r2SCAN run on Y4GeSe3 (#139) (remark: 98% if the elements aren't told apart) finished: percentage area of the main crystallographic form in the equilibrium habit = 66 %
r2SCAN+rVV10 run on Sc5AsSe4 (#71) (remark: 99% if the elements aren't told apart) finished: percentage area of the main crystallographic form in the equilibrium habit = 66 %
r2SCAN+rVV10 run on Th4Ge3Se (I4/mmm) (remark: 93% if the elements aren't told apart) finished: percentage area of the main crystallographic form in the equilibrium habit = 63 %
r2SCAN+rVV10 run on Sc5Hf5Ge6 (#38) (remark: 36% if the elements aren't told apart) finished: percentage area of the main crystallographic form in the equilibrium habit = 25 %